Simulation summary

- symmetric Σ17(223)[11̄0] tilt boundary in face-centered cubic aluminum: PBEsol + Landauer transport (remark: the same calculation in r2SCAN missed its lab check) Sharvin-corrected specific resistance 0.299 fΩ m², mean probability of electron backscattering at the interface 30.7 %, Landauer conductance divided by cross-sectional area 1.025 ×10¹⁵ S/m²